Calculated properties

rhombohedral lanthanum aluminium oxide, N–H complex (N_O–H_i), charge 0, atom: O with 2 Al at 1.91 Å and 4 La at 2.44 to 2.82 Å, 4.7 Å from the defect; r2SCAN ΔSCF (remark: such values missed their lab check); O 1s core-level shift relative to the perfect crystal 0.08 eV; initial-state O 1s binding-energy shift with respect to the pristine crystal 0.09 eV; screening contribution to the O 1s binding-energy shift with respect to the pristine crystal -0.01 eV
interstitial H near the interface of SiO2 on relaxed Si0.25Ge0.75(001), 0.6 Å into Si0.25Ge0.75 from interface 2, Si coordination 2 (charge +1) and 1 (charge -1); HISS (remark: one site in one model; a metastable level in HSE06; its rebonding leaves an atom further out short of a bond; the same calculation in HSE06 missed its lab check); Et − Ev (+1/0), Si0.25Ge0.75 0.65 eV; Et − Ev (0/-1), Si0.25Ge0.75 0.23 eV